Calculated properties

Al adatom on Al3Ta(101) (D022 structure, Al-terminated), non-reconstructed surface, lowest-γ termination
functional: r2SCAN + transition-state theory with r2SCAN vibrations
remark: this method missed its lab check on pure metals' adatoms; this ideal face wouldn't be stable in equilibrium
log10 of the defect diffusivity perpendicular to [010] in cm²/s at 300 °C: -12.7

polar Pca2₁ phase of HfO2 with 9.38 cat.% Ba and compensating vacancies on 4.69% of O sites, zero stress, single Hf29Ba3O61 SQS cell, homogeneous polarization switching with polar and spacer layers interchanged
functional: r2SCAN
remark: not checked against measurements; a more distorted form of the stress-free polar phase is lower; includes an atom's hop to another site
energy of the polarization-reversed state with respect to the starting state, for a fixed dopant arrangement: 7.5 meV per formula unit
spontaneous polarization P_s (half the switched charge along c): 40.8 μC/cm2

Ga–Tc pair (neutral atoms, isolated), lowest-energy spin-unrestricted solution found
functional: scalar-relativistic ωB97M-V
remark: unlike r2SCAN's
number of unpaired electrons (n_α − n_β) at r = 0.3 Å: 0.00
number of unpaired electrons (n_α − n_β) at r = 0.45 Å: 0.00
number of unpaired electrons (n_α − n_β) at r = 1.3 Å: 0.00
number of unpaired electrons (n_α − n_β) at r = 1.5 Å: 2
number of unpaired electrons (n_α − n_β) at r = 1.6 Å: 2

gas-phase reaction WF6 + cyclo[OSiH2OSiH2OSiH2] → W(OSiH2OSiH2OSiH2F)F5, second reactant: a molecular model of a siloxane ring of three Si; surface modeled: silica
functional: transition-state theory with Eckart tunneling on PW6B95-D3(BJ)//ωB97X-D3(BJ)
remark: not checked against measurements; part of the path wasn't followed, so the barrier may be higher
log10 k_HPL at 100 °C (k in cm³/molecule/s): -24.2
log10 k_HPL at 200 °C (k in cm³/molecule/s): -22.1
log10 k_HPL at 300 °C (k in cm³/molecule/s): -20.8
log10 k_HPL at 400 °C (k in cm³/molecule/s): -19.8

conversion of adsorbed MoO(OH)Br2 and adsorbed hydrogen into adsorbed MoOBr2 and adsorbed H2O on Mo(111)
functional: harmonic transition-state theory on optB88-vdW//rev-vdW-DF2
remark: the same calculation in rev-vdW-DF2 missed its lab check on barriers; the barrier may be far too high, as the path may not begin at the reactant's lowest pose; only an estimate, as no saddle converged; further bonds break past the saddle
200 °C forward rate constant per site at unit coverages, log10(k/s⁻¹): 0.7
300 °C forward rate constant per site at unit coverages, log10(k/s⁻¹): 3.0
400 °C forward rate constant per site at unit coverages, log10(k/s⁻¹): 4.7
300 °C reverse rate constant per site at unit coverages, log10(k/s⁻¹): 9.8

aqueous-phase reaction of HF with Si(SiH3)F2-SiH3 (Si cluster model) that breaks the Si-Si bond, no further explicit waters, etchant at 1 mol/L, direct path with no adduct
functional: ωB97M-V/SMD//B3LYP-D4
remark: this method missed its lab check
Gibbs free energy of the reactant complex relative to the separated reactants at 25 °C: 21.3 kJ mol⁻¹
Gibbs energy of the transition state relative to the separated reactants (Si-F forms, Si-Si breaks and H transfer, 25 °C): 164.1 kJ/mol
G(product complex) − G(separated reactants) at 25 °C: -132.1 kJ mol⁻¹

Cu adatom on the Al/Cu-terminated (001) surface of C2/m CuAl, ideal truncation of the bulk, most favorable termination, lattice angle β = 125°
functional: PBEsol + transition-state theory with r2SCAN vibrations
remark: the same calculation in r2SCAN missed its lab check on pure metals' adatoms
log₁₀(D_∥ / cm² s⁻¹) of the defect at 300 °C, parallel to [0-10]: -9.6
decimal logarithm of the thickness-weighted surface mass diffusivity δD in cm³/s at 100 °C, [0-10] direction, in the stoichiometric crystal: -32.4
decimal logarithm of the thickness-weighted surface mass diffusivity δD in cm³/s at 300 °C, [0-10] direction, in the stoichiometric crystal: -24.6
decimal logarithm of the thickness-weighted surface mass diffusivity δD in cm³/s at 400 °C, [0-10] direction, in the stoichiometric crystal: -22.4

dissociative electron capture by HfF2(OH) in the gas phase giving HfF2 + OH⁻
functional: r2SCAN-D4//ωB97X-D3(BJ)
remark: not checked against measurements; the spin-orbit correction may lower a closed shell slightly too much
thermodynamic energy threshold E_thr at 0 K: 4.09 eV